Calculated properties

tetragonal calcium tungsten oxide (I4$_1$/a, tetragonal) was studied in r²SCAN's harmonic phonons, and in part a learned potential's expansion of a structure that it relaxed and DFT didn't, where its zero-point renormalization of the band gap (r2SCAN phonons) equals -683 meV, its band gap renormalization at 300 K relative to the static lattice (r2SCAN phonons) equals -841 meV and its temperature coefficient of the bandgap dE_g/dT around 300 K using r2SCAN phonons equals -0.996 meV/K.
Within r²SCAN's harmonic phonons, and in part a learned potential's expansion of a structure that it relaxed and DFT didn't, rhombohedral MgSn(BO$_3$)$_2$ (R-3, rhombohedral) is found to have a zero-point renormalization of the band gap (r2SCAN phonons) of -804 meV, a band gap renormalization at 300 K relative to the static lattice (r2SCAN phonons) of -966 meV and a temperature coefficient of the bandgap dE_g/dT around 300 K using r2SCAN phonons of -1.061 meV/K.